| formula | space group | case | functional | remark | result |
|---|---|---|---|---|---|
| Ag$_2$BeSiS$_4$ | I-4, no. 82 | temperature: 300 | HSE06 | - | lattice thermal conductivity along the most conductive direction at 300 K from the Boltzmann transport equation with HSE06 1.79 W m⁻¹ K⁻¹; isotopically pure mean κ$_L$ at 300 K (HSE06, BTE) 1.68 W m⁻¹ K⁻¹; τ$_{4ph}$⁻¹/τ$_{tot}$⁻¹ for heat-carrying phonons at T = 300 K (HSE06, Boltzmann equation) 28.4 %; thermal-conductivity-weighted median phonon mean free path at 300 K from HSE06 BTE calculations 28.8 nm; lattice thermal conductivity κ$_a$ at 300 K (Boltzmann transport, HSE06 hybrid functional) 1.79 W m⁻¹ K⁻¹; lattice thermal conductivity κ$_b$ at 300 K from HSE06 BTE calculations 1.79 W m⁻¹ K⁻¹ |
| KGdS$_4$ | P4/nbm, no. 125 | temperature: 300 | HSE06 | without scattering by spins | lattice thermal conductivity along the most conductive direction at 300 K from the Boltzmann transport equation with HSE06 4.18 W m⁻¹ K⁻¹; isotopically pure mean κ$_L$ at 300 K (HSE06, BTE) 3.31 W m⁻¹ K⁻¹; lattice thermal conductivity κ$_a$ at 300 K (Boltzmann transport, HSE06 hybrid functional) 4.18 W m⁻¹ K⁻¹; lattice thermal conductivity κ$_b$ at 300 K from HSE06 BTE calculations 4.18 W m⁻¹ K⁻¹; c-axis lattice thermal conductivity at 300 K from the Boltzmann transport equation with HSE06 1.51 W m⁻¹ K⁻¹ |